First-principles data

* SiF3N(CH3)2* on Si-terminated Mo3Si(110): rev-vdW-DF2 intramolecular C–N bond length of the adsorbed species 1.48 Å, intramolecular N–Si bond length of the adsorbed species 1.73 Å, length of the longest Si-F bond within the adsorbed species 1.59 Å